Calculated properties

formula  system  method  remark  binding energy (positive if bound) relative to interstitial F 6.4 Å into the amorphous SiO2 (Fermi level at the CBM of Si) [eV]
Si dangling bond (backed by three O) with added F near the interface of SiO2 on Si(001) (model 4)  3.3 Å into the amorphous SiO2 from interface 1  DFT-HSE06  one site in one model; the site was built around H, so may be tight; a lower structure may be missing; not checked against measurements  3.70